Simulation summary

- titanium nitride (001)/aluminum nitride (10−10): r2SCAN+rVV10 with HSE06 band edges Schottky barrier to the conduction band 2.38 eV
- Ni<sub>5</sub>Ga<sub>3</sub> on indium arsenide (110): r2SCAN with HSE06 band edges (remark: this method failed its lab check) Schottky barrier to the conduction band -0.52 eV, Schottky barrier to the valence band 0.77 eV
- CuGa<sub>2</sub> on silicon(110): r2SCAN with HSE06 band edges (remark: this method failed its lab check) Schottky barrier to the conduction band 0.71 eV, Schottky barrier to the valence band 0.40 eV
- tetragonal titanium trialuminide (001) on cubic barium oxide (100): r2SCAN+rVV10 with HSE06 band edges (remark: this method failed a lab check: a barrier's change between two metals on one substrate) Schottky barrier to the conduction band 0.09 eV, Schottky barrier to the valence band 3.14 eV
- gadolinium monosilicide on cadmium selenide (000-1): r2SCAN with HSE06 band edges (remark: this method failed a lab check: a barrier's change between two contacts on one III–V crystal; this method failed a lab check: a barrier's change between two nitrides or other such compounds on Si or Ge; 4f levels left out) Schottky barrier to the conduction band -0.10 eV, Schottky barrier to the valence band 1.51 eV
- a-Hf<sub>0.9</sub>Si<sub>0.1</sub>O<sub>2</sub> deposited on indium arsenide: r2SCAN with hybrid band edges (remark: a learned potential made the glass; this method failed its lab check) electron barrier from InAs into Hf<sub>0.9</sub>Si<sub>0.1</sub>O<sub>2</sub> 3.641 eV, hole barrier from InAs into Hf<sub>0.9</sub>Si<sub>0.1</sub>O<sub>2</sub> 2.602 eV
- bismuth(0001)/single-layer phosphorene: r2SCAN+rVV10 with HSE06 band edges (remark: this method failed a lab check: a barrier's change between two contacts, against spectra) Schottky barrier to the conduction band 0.501 eV, Schottky barrier to the valence band 1.016 eV
- P4/mmm TiAl(110) on P-4m2 InGaP2(001) [zincblende (100)]: r2SCAN+rVV10 with HSE06 band edges (remark: this method failed a lab check: a barrier's change between two metals on one substrate) Schottky barrier to the conduction band 0.76 eV, Schottky barrier to the valence band 1.02 eV
- tungsten(110)/gallium nitride (11−20): r2SCAN+rVV10 with HSE06 band edges Schottky barrier to the conduction band 1.06 eV [measured: W on GaN: Schottky barrier for electrons 0.8 eV]
- YIr on 6H-SiC(0001): r2SCAN with HSE06 band edges (remark: this method failed its lab check) Schottky barrier to the conduction band 1.16 eV, Schottky barrier to the valence band 1.75 eV
- tetragonal tungsten disilicide (001) on cubic magnesium aluminate (110): r2SCAN+rVV10 with HSE06 band edges (remark: this method failed a lab check: a barrier's change between two metals on one substrate) Schottky barrier to the conduction band 3.36 eV, Schottky barrier to the valence band 3.91 eV
- tungsten disilicide on silicon(111): r2SCAN with HSE06 band edges (remark: this method failed its lab check) Schottky barrier to the conduction band 0.59 eV, Schottky barrier to the valence band 0.53 eV [measured: WSi2 on Si: Schottky barrier for electrons 0.65 eV (n-type), Schottky barrier for holes 0.43 eV (p-type Si)]